When the reaction O-H* + Hf(NEtMe)4 → O-Hf(NEtMe)3* + HNEtMe (Hf(NEtMe)4 = tetrakis(ethylmethylamido)hafnium) at a full inhibitor layer of trimethoxy(propyl)silane (bound by Si(nPr)(OMe)3 + H* → SiC5H13O2* + CH4O; 2.8 per nm²), less one molecule per cell, on amorphous SiO₂ surface with an OH density of 4.1 nm⁻² (A = 1.45 nm², P = 10 Pa) is calculated with transition-state theory on HSE06-D3(BJ)//r²SCAN+rVV10 (remark: not checked against measurements; crowded by its periodic images; from a constrained structure, not a true saddle; one patch of a glass that a learned potential made; the slab has a lower form; with estimated vibrations), the lg(r_net / s⁻¹) per site, competing pathways excluded, T = 150 °C is 1.6, the lg(r_net / s⁻¹) per site, competing pathways excluded, T = 250 °C is -0.3 and the lg(r_net / s⁻¹) per site, competing pathways excluded, T = 350 °C is -1.5.